Q: What does r²SCAN+D3(BJ) give for HgBr2 (space group #137) (-3% biaxial strain in the (001) plane, other dimensions held)?
A: The mean distance to the nearest neighbour is 2.634 Å, the shortest distance from Hg to its first shell of neighbours is 2.634 Å and the longest distance from Hg to its first shell of neighbours is 2.634 Å.

Task: estimate the GGA-PBE result for ordered Sc0.5Ga0.5N (space group #166) (+1% biaxial strain in the (10-10) plane, other dimensions held).
Answer: mean distance to the nearest neighbour 2.194 Å, shortest distance from N to its first shell of neighbours 2.180 Å and longest distance from N to its first shell of neighbours 2.241 Å

Q: What does GGA-PBEsol give for Al2O3 (space group #148) (+1.5% shear strain between [1-100] and [0001])?
A: The mean distance to the nearest neighbour is 1.859 Å, the shortest distance from O to its first shell of neighbours is 1.843 Å and the longest distance from O to its first shell of neighbours is 2.025 Å.

Task: estimate the GGA-PBE result for Ga6As2PSb3 (space group #157) (on the lattice of Al6As2PSb3).
Answer: mean distance to the nearest neighbour 2.500 Å and mean distance from the Ga site to its 4 nearest neighbours 2.575 Å

Q: What does r²SCAN give for a sheet of Ti2W2MoS10 (on the lattice of Nb2W2MoS10)?
A: The mean distance to the nearest neighbour is 2.404 Å, the height between the outermost atoms is 3.157 Å and the mean distance from the Ti site to its 6 nearest neighbours is 2.440 Å.

Q: What does GGA-PBEsol give for double perovskite Ba2FeMoO6 (+1.5% uniaxial strain along [111], other dimensions held)?
A: The mean distance to the nearest neighbour is 2.143 Å, the shortest distance from Ba to its first shell of neighbours is 2.845 Å and the longest distance from Ba to its first shell of neighbours is 2.875 Å.

Task: estimate the GGA-PBEsol result for PbSiP2 (space group #156) (on the lattice of PbSiAs2).
Answer: mean distance to the nearest neighbour 2.439 Å and mean distance from the P site to its first shell of neighbours 2.469 Å

Q: What does GGA-PBEsol give for Sc4InAlN6 (space group #8) (+5.4% shear strain between [100] and [010])?
A: The mean distance to the nearest neighbour is 2.131 Å, the shortest distance from In to its first shell of neighbours is 2.189 Å and the longest distance from In to its first shell of neighbours is 2.379 Å.

Q: What does GGA-PBEsol give for ordered Mg0.2Hg0.6Zn0.2Te (space group #44) (+1.5% biaxial strain in the (100) plane, other dimensions held)?
A: The mean distance to the nearest neighbour is 2.785 Å, the shortest distance from Zn to its first shell of neighbours is 2.687 Å and the longest distance from Zn to its first shell of neighbours is 2.702 Å.

Q: What does PBE+D3(BJ) give for HfSSe (space group P3m1) (+3.6% shear strain between [11-20] and [1-100])?
A: The mean distance to the nearest neighbour is 2.585 Å, the shortest distance from Hf to its first shell of neighbours is 2.529 Å and the longest distance from Hf to its first shell of neighbours is 2.691 Å.

Task: estimate the GGA-PBE result for YInN2 (space group P4/nmm) (+1.6% uniaxial strain along [110], other dimensions held).
Answer: mean distance to the nearest neighbour 2.307 Å, shortest distance from In to its first shell of neighbours 2.245 Å and longest distance from In to its first shell of neighbours 2.474 Å

Q: What does GGA-PBE give for a sheet of ordered W0.5Mo0.5Se2 (on the lattice of WMoS4)?
A: The mean distance to the nearest neighbour is 2.521 Å, the height between the outermost atoms is 3.450 Å and the mean distance from the Se site to its 3 nearest neighbours is 2.522 Å.